Calculated properties

r2SCAN+rVV10 run on amorphous Si–Zr–O–N (34 at.% Si, 5.1 at.% Zr, 26.2 at.% O and 34.7 at.% N) (remark: a learned potential made the glass) finished: density ρ = 3.24 g/cm³